DFT results

TiBi (No. 129)
functional: r2SCAN+rVV10
exfoliation energy: 28.1 meV Å⁻²
energy of exfoliation: 87 meV atom⁻¹
N(EF) of the monolayer: 0.65 per eV per atom
monolayer WF: 4.43 eV
single-layer thickness (outermost atoms, center to center): 4.51 Å

CaAuSb (P63mc), (10-12) surface, ending in half a plane of Au over Sb and 2 Ca
functional: r²SCAN
work function φ: 3.8 eV